First-principles data

According to transition-state theory on r²SCAN+rVV10, the reaction O-H* + HfCp(NMe2)3 → O-Hf(C5H5)(NMe2)2* + HNMe2 (HfCp(NMe2)3 = (cyclopentadienyl)tris(dimethylamido)hafnium) at a full inhibitor layer of trichloro(propyl)silane (bound by Si(nPr)Cl3 + H* → SiC3H7Cl2* + HCl; 2.5 per nm²) on amorphous HfO2 with 6.7 OH per nm² (1.19 nm² cell, gas at 10 Pa) (remark: not checked against measurements; a higher saddle may lie on the way; a spectator ligand has slipped on or left its metal; an unconfirmed saddle; one patch of a glass that a learned potential made; with estimated vibrations) has an Arrhenius activation energy of the surface reaction starting from the adsorbed state at 250 °C of 2.68 eV, a log10 of the pre-exponential factor for the reaction from the adsorbed state in s⁻¹ at 250 °C of 8.1, a log10 of the first-order rate constant for reaction of the adsorbed species, in s⁻¹, at 250 °C of -17.7, a log10 of the reverse rate constant in s⁻¹ at 250 °C of 8.5 and a log10 γ (γ = reaction probability per collision) at 250 °C of -30.3.
At the transition-state theory on r²SCAN+rVV10 level, the reaction N-H* + Hf(NMe2)4 → N-Hf(NMe2)3* + HNMe2 (Hf(NMe2)4 = tetrakis(dimethylamido)hafnium) on AlN(0001) with 75% of the surface Al atoms bearing NH2 and 25% bearing NH3 (1.00 nm² slab cell, gas phase at 10 Pa) (remark: this method missed its lab check on sticking probabilities; crowded by its periodic images; the polar slab has an unscreened field) shows an Arrhenius activation energy of the surface reaction starting from the adsorbed state at 250 °C of 0.58 eV, a log10 of the pre-exponential factor for the reaction from the adsorbed state in s⁻¹ at 250 °C of 11.1, a log10 of the first-order rate constant for reaction of the adsorbed species, in s⁻¹, at 250 °C of 5.5 and a log10 γ (γ = reaction probability per collision) at 250 °C of -8.2.
At the transition-state theory on rev-vdW-DF2//r²SCAN+rVV10 level, the reaction NH2* + Hthd → thd* + NH3 (Hthd = 2,2,6,6-tetramethyl-3,5-heptanedione (enol)) on amorphous Si3N4 film surface with NH2 and NH site densities of 4.3 and 4.3 nm⁻², respectively (2.33 nm² slab cell, gas phase at 10 Pa) (remark: this method missed its lab check on sticking probabilities; a higher saddle may lie on the way; an upper limit; its edge-sharing tetrahedra may be unusually reactive; one patch of a glass that a learned potential made; the slab has a lower form) shows an Arrhenius activation energy of the surface reaction starting from the adsorbed state at 250 °C of 0.98 eV, a log10 of the first-order rate constant for reaction of the adsorbed species, in s⁻¹, at 250 °C of 2.3 and a log10 γ (γ = reaction probability per collision) at 250 °C of -9.9.
At the transition-state theory on optB88-vdW//r²SCAN+rVV10 level, the reaction HfCp(NMe2)3 → C11H22HfN3* + H* (by C-H scission; HfCp(NMe2)3 = (cyclopentadienyl)tris(dimethylamido)hafnium) at a full inhibitor layer of butanal (bound by butanal → C4H7O* + ½ H2; 4.0 per nm²) on bare W(110) slab (1.48 nm² slab cell, gas phase at 10 Pa) (remark: not checked against measurements; with estimated vibrations) shows an Arrhenius activation energy of the surface reaction starting from the adsorbed state at 250 °C of 1.86 eV, a log10 of the first-order rate constant for reaction of the adsorbed species, in s⁻¹, at 250 °C of -9.8 and a log10 γ (γ = reaction probability per collision) at 250 °C of -21.8.